DFT results

Task: estimate the RPBE at r2SCAN's lattice result for oxygen-site carbon neighboring aluminum-site gallium in sapphire (Al2O3) (C1 geometry, q = +3).
Answer: average distance between the defect C atom and 2 neighboring O atoms 1.428 Å